Compound, System, Theory, Remark, Average interatomic distance in the bonds that stretch [Å], Longitudinal Cartesian force constant between the bonded atoms [eV/Å²], Participation of the named motion in the band [%]
"dimerized Si(100) slab (2×1 reconstruction, one terminal H per dimer atom)", "band of the Mo-N stretch of N bonded to two C and Mo (mixed with the skeletal bend at Mo bonded to three N and Si; symmetric N-C stretch of CH3 bonded to N; one mode per cell) at the reacting site after the step Si-H* + Mo(NtBu)2(NMe2)2 → Si-Mo(NtBu)2(NMe2)* + HNMe2, slab model with a cell area of 1.2 nm²", r²SCAN+rVV10, the product may have lower forms, 1.950, 19.8, 33
(101) surface of α-cristobalite SiO2 with 4.9 Q³ silanols/nm², "band of the Si-O stretch of O bonded to Hf and Si (mixed with the Hf-O stretch of O bonded to Hf and Si; O-C stretch of CH3 bonded to O; one mode per cell) at the reacting site before the step O-Hf(OMe)3* + H2O → O-Hf(OH)(OMe)2* + MeOH (earlier: Hf(OMe)4 monomer binds at O-H and loses OMe as MeOH), slab model with a cell area of 1.6 nm²", r²SCAN+rVV10, -, 1.603, 27.4, 54